Crystal, Space group, System, Method, Remark, Result
interstitial Si near the interface of SiO2 on Si3N4, -, "6.6 Å into the amorphous Si3N4 from interface 2, bonded to 4 N at charge +4, bonded to 1 H + 2 N + 1 Si at charge -2", DFT-HSE06, one site in one model; a metastable level; includes a wider rearrangement of the stack; the defect moves or rebonds away from this site; not converged with the cell's size; its depth differs with its charge; this method missed its lab check, -1/-2 CTL referenced to the VBM of amorphous Si₃N₄ 3.04 eV; depth of the (-1/-2) defect level below the conduction band edge of amorphous Si₃N₄ 1.40 eV; -1/-2 CTL referenced to the VBM of amorphous SiO₂ 5.38 eV; depth of the (-1/-2) defect level below the conduction band edge of amorphous SiO₂ 2.09 eV
H_i in a-In-Ta-O (In:Ta = 5:1), -, "EF = E_CBM, μ = ½E(H₂)", DFT-r2SCAN, "a learned potential made the glass; not checked against measurements; single trapped electrons weren't searched, and may be lower in hybrids", "SD of E_form over sites (charge state +1) 0.21 eV; RMS deviation of the formation energy from its site average (q = -1, q = -1 limited to hydride configurations) 0.32 eV"
Ge dangling bond (Ge_3≡Ge•) with added F near the GeO₂/Ge(001) interface, -, "Ge side of interface 1, d = 0.8 Å", HISS, one site in one model; shallow levels aren't counted; a lower structure may be missing, charge state stable for all Fermi levels in the Ge band gap 0.00 e
gas-phase dissociation MnCp(CO)(NCMe) → Mn(CO)(NCMe) + Cp, -, NCMe: acetonitrile, ωB97M-V//ωB97X-D3(BJ), not checked against measurements; a ground state's spin is unsure; spin-contaminated, bond dissociation energy at 0 K 3.07 eV
α-quartz silicon dioxide, -, "Ga–K complex (Ga_{Si}–Kᵢ), charge 0, atom: Ga with 4 O at 1.77 to 1.85 Å, part of the defect", r2SCAN ΔSCF, "such values missed their lab check, which had only other elements", ΔEB(Ga 2p) relative to Ga_Si (q = -1) 1.25 eV; initial-state contribution to the Ga 2p core-level shift relative to substitutional Ga on the Si site in charge state -1 1.27 eV; Ga 2p XPS shift due to final-state effects (referenced to gallium substituting for silicon in the -1 charge state) -0.02 eV
indium(III) arsenide, "F-43m, cubic", "under (111)[-1-12] shear, all other stress components relaxed", DFT-r2SCAN, -, relative change in shear-plane spacing at 1.4% shear strain 0.0 %; relative change in shear-plane spacing at 3.5% shear strain 0.0 %; relative change in shear-plane spacing at 7% shear strain 0.1 %; relative change in shear-plane spacing at 10.5% shear strain 0.2 %; relative change in shear-plane spacing at 14% shear strain 0.4 %; relative change in shear-plane spacing at 17.5% shear strain 0.8 %
alpha-quartz germania, "P3₁21, trigonal", "vacancy–H complex (Va_{Ge}–Hᵢ), charge -3, C1 symmetry, local vibrational mode: the 2nd highest of 3, a bend or wag of H across its bond to O", DFT-r2SCAN, -, fractional contribution of the defect's hydrogen atom to the kinetic energy of the mode 0.96; squared amplitude of the normalised mass-weighted eigenvector on one O atom at a distance of 1.05 Å from the defect H 0.03; inclination to the c axis of the motion of the hydrogen atom in the defect 85 °
hydroxylated (-111) face of monoclinic-phase ZrO₂ bearing 4.5 bridging OH groups per square nanometer, -, "surface Zr atom (bonded to 6 O, and to O of the adsorbate; 1.2 Å below the adsorbate-free surface's top heavy atom) beside intact adsorbed benzaldehyde, adsorption density 0.75 nm⁻²", r2SCAN ΔSCF on r2SCAN+rVV10 geometries, "its lab check passed, but had no case like this; its calibration, in a metal, may not carry over; a bond of the surface opens; less sure for a transition metal in a compound", binding energy Eb of the zirconium 3d5/2 level with respect to the vacuum level of the surface without adsorbates (calibrated to one measured line) 186.28 eV